First-principles data

According to HSE06, MgHfPtZn (F-43m, No. 216) (pressure: 15 GPa) has a DOS within ~0.2 eV of EF of 0.318 states/eV per atom and an average Fermi velocity of 4.801 10⁵ m/s.
At the PBEsol level, Ca3ZnO4 (Cmmm, No. 65) (remark: doubtful) shows a directionally averaged hole effective mass (harmonic mean) of 0.975 m₀.
According to HSE06, ordered In0.5Al0.5Sb (R3m, No. 160) has a computed direct gap Eg,dir of 1.065 eV.
According to MACE-MPA-0 (machine-learned potential), RbBaSrO6I (R3, No. 146) (remark: without LO-TO splitting) has an ω_max(Γ) of 634 cm⁻¹.